First-principles data

yttrium indium boride Y3InB (Pm-3m, cubic); r2SCAN meta-GGA; lightness in the CIE L*a*b* color space: 67; redness (a*): 8; CIELAB yellow-blue coordinate b*: -18; C*: 20
MnRu4Al3 (Pmmm); r2SCAN meta-GGA; lightness in the CIE L*a*b* color space: 73; redness (a*): 4; CIELAB yellow-blue coordinate b*: 2; C*: 4
TaNiRuZn (I-4m2); r2SCAN meta-GGA; lightness in the CIE L*a*b* color space: 80; redness (a*): -2; CIELAB yellow-blue coordinate b*: 1; C*: 3
BaAu2Al intermetallic (Pnma, orthorhombic); r2SCAN meta-GGA; lightness in the CIE L*a*b* color space: 80; redness (a*): -3; CIELAB yellow-blue coordinate b*: 7; C*: 7
zirconium rhodium silicide ZrRhSi (Pnma, orthorhombic); r2SCAN meta-GGA; lightness in the CIE L*a*b* color space: 76; redness (a*): 2; CIELAB yellow-blue coordinate b*: 3; C*: 4
Sc6Sb3TeSe2 (C2/m); r2SCAN meta-GGA; lightness in the CIE L*a*b* color space: 65; redness (a*): 0.00; CIELAB yellow-blue coordinate b*: -3; C*: 3
clathrate-II CsNa2Si17; r2SCAN meta-GGA; lightness in the CIE L*a*b* color space: 61; redness (a*): -3; CIELAB yellow-blue coordinate b*: -11; C*: 11
Ti2RuIr intermetallic (Fm-3m, cubic); r2SCAN meta-GGA; lightness in the CIE L*a*b* color space: 78; redness (a*): 2; CIELAB yellow-blue coordinate b*: -3; C*: 3
CaRh2P2 (I4/mmm); r2SCAN meta-GGA; lightness in the CIE L*a*b* color space: 75; redness (a*): 2; CIELAB yellow-blue coordinate b*: 7; C*: 7
Ti2Ni2PtCuAl2 (P-4m2, tetragonal); r2SCAN meta-GGA; lightness in the CIE L*a*b* color space: 73; redness (a*): -4; CIELAB yellow-blue coordinate b*: 0.00; C*: 4
BaIr4Sn6 intermetallic (I-42m, tetragonal); r2SCAN meta-GGA; lightness in the CIE L*a*b* color space: 76; redness (a*): -1; CIELAB yellow-blue coordinate b*: 0.00; C*: 1
Y2MgRh4Si3 (P-4m2); r2SCAN meta-GGA; lightness in the CIE L*a*b* color space: 77; redness (a*): 3; CIELAB yellow-blue coordinate b*: -2; C*: 4
lanthanum tin nitride La7Sn3N2 (Cmmm, orthorhombic); r2SCAN meta-GGA; lightness in the CIE L*a*b* color space: 74; redness (a*): 0.00; CIELAB yellow-blue coordinate b*: 1; C*: 1
thallium rhodium bromide Tl2RhBr6 (Fm-3m, cubic); r²SCAN+rVV10; lightness in the CIE L*a*b* color space: 56; redness (a*): -3; CIELAB yellow-blue coordinate b*: -6; C*: 6
ScCoGa2 intermetallic (Pnma, orthorhombic); r2SCAN meta-GGA; lightness in the CIE L*a*b* color space: 78; redness (a*): -2; CIELAB yellow-blue coordinate b*: 5; C*: 6
Sc2AsSe (P4/mmm, tetragonal); r2SCAN meta-GGA; lightness in the CIE L*a*b* color space: 61; redness (a*): -1; CIELAB yellow-blue coordinate b*: -2; C*: 3
La2Au6Ga3 intermetallic (R-3c, rhombohedral); r2SCAN meta-GGA; lightness in the CIE L*a*b* color space: 80; redness (a*): 0.00; CIELAB yellow-blue coordinate b*: 5; C*: 5
Sc6P2S3 (C2/m); r2SCAN meta-GGA; lightness in the CIE L*a*b* color space: 67; redness (a*): 11; CIELAB yellow-blue coordinate b*: 15; C*: 19
yttrium nickel rhodium germanide YNiRhGe2 (P4/nmm, tetragonal); r2SCAN meta-GGA; lightness in the CIE L*a*b* color space: 76; redness (a*): -3; CIELAB yellow-blue coordinate b*: 1; C*: 3
Pd3CuZn intermetallic (Cmcm, orthorhombic); r2SCAN meta-GGA; lightness in the CIE L*a*b* color space: 81; redness (a*): 1; CIELAB yellow-blue coordinate b*: 4; C*: 4
LaNi2In5 intermetallic (Immm, orthorhombic); r2SCAN meta-GGA; lightness in the CIE L*a*b* color space: 78; redness (a*): 4; CIELAB yellow-blue coordinate b*: -3; C*: 5
Cu3Au4Al2 (C2/m); r2SCAN meta-GGA; lightness in the CIE L*a*b* color space: 84; redness (a*): 2; CIELAB yellow-blue coordinate b*: 10; C*: 11
UIr3 intermetallic (Pm-3m, cubic); r2SCAN meta-GGA; lightness in the CIE L*a*b* color space: 79; redness (a*): -6; CIELAB yellow-blue coordinate b*: 3; C*: 6
lanthanum vanadium germanide LaV2Ge2 (I4/mmm, tetragonal); r2SCAN meta-GGA; lightness in the CIE L*a*b* color space: 76; redness (a*): -4; CIELAB yellow-blue coordinate b*: 6; C*: 7